Simulation summary

DFT-r2SCAN run on UCo2Ge2 (I4/mmm), (001) surface finished: γ_surf = 1.58 J m⁻²
DFT-r2SCAN run on B1 N4 Zr6 (C2/m, no. 12) finished: D_calc = 6.76 g/cm3, cohesive energy per atom = 7.02 eV/atom, total density of states (TDOS) at EF = 0.263 per eV per atom
DFT-r2SCAN run on C3 Fe17 Gd2 (R-3m, no. 166) finished: bulk modulus = 151 GPa
r2SCAN with independent particles and HSE06's gap run on Cd2SiO4 (R-3), gap: HSE06, wavelength: 589, thickness: 500 finished: difference in optical absorption threshold between polarizations = 0.01 eV, α(589 nm) = 0.00 per μm, photovoltaic efficiency limit for an absorber thickness of 500 nm = 0.2 %, IPA optical dielectric constant = 3.12, Abbe no. = 33.3